Simulation summary

Formula & Theory & Remark & Result \\
\hline
amorphous 88SiO2–12TiO2 (mol%) & r2SCAN+rVV10 & a learned potential made the glass; the cells have voids; this method failed its lab check; its conductivities tend to be low & Allen–Feldman κ at 100 K 0.457 W/m-K; Allen–Feldman κ at 150 K 0.629 W/m-K; Allen–Feldman κ at 200 K 0.749 W/m-K; Allen–Feldman κ at 250 K 0.836 W/m-K; Allen–Feldman κ at 400 K 0.993 W/m-K; Allen–Feldman κ at 500 K 1.05 W/m-K \\
amorphous Si23Se77 & r2SCAN+rVV10 & a learned potential made the glass & mass density ρm 3.573 g cm⁻³; Young's modulus (Y) 11.114 GPa; average coordination number 2.463; average bond length d_avg 2.306 Å; formation energy per atom -0.253 eV atom⁻¹ \\
amorphous Sb47Te53 & r2SCAN with HSE06's shift & a learned potential made the glass & refractive index n at λ = 1550 nm 5.227 \\
amorphous Si50B41Zr9 oxide & r2SCAN+rVV10 & a learned potential made the glass & ε∞ 2.32; εs 4.39 \\